formula & space group & method & real part of the relative permittivity at 633 nm & imaginary part of the dielectric function at 633 nm \\
\hline
HoAg2In & Fm-3m & r²SCAN & 0.41 & 23 \\